At the PBEsol on r2SCAN geometries level, an Ru atom dissolved interstitially in amorphous Zn₂SiO₄ (charge state 0, averaged over the lowest-energy site in each cell) (remark: not checked against measurements; a learned potential made the glass) shows a solution energy with respect to elemental bulk Ru of 3.11 eV and an incorporation energy relative to an isolated Ru atom of -4.66 eV.

According to r2SCAN on r2SCAN+rVV10 geometries, one Xe atom in low-density a-SiO₂ (guest in the most stable position of one cell, its centre 3.7 Å from the nearest atom of the empty glass, nearest guest–host pair Xe–O at 3.71 Å) (remark: not checked against measurements; the glass is a bond-switching model) has an E(host + dissolved gas) − E(host) − E(free gas) of -0.11 eV.

At the r2SCAN meta-GGA level, Li_Cu in Cu (Fm3̄m, #225) (remark: not checked against measurements) shows a Li defect formation energy (reference: elemental bulk Li) of -0.05 eV.

At the optB86b-vdW on r2SCAN geometries level, Ti_Ta in N1 Ta1 (P6̄m2, #187) (remark: not checked against measurements) shows an E_sol(Ti), μ_Ti = E_bulk(Ti), μ_Ta = E_bulk(Ta) of -0.76 eV.